DFT results

DD-PBE0 predicts that interstitial O at the Σ5 (310)[001] symmetric tilt grain boundary in diamond-cubic Si (in charge state 0, with 0.94 nm² of boundary area per solute atom) (remark: not checked against measurements) has a segregation energy from an interstitial site in bulk Si (negative if bound) (most stable site) of -0.53 eV.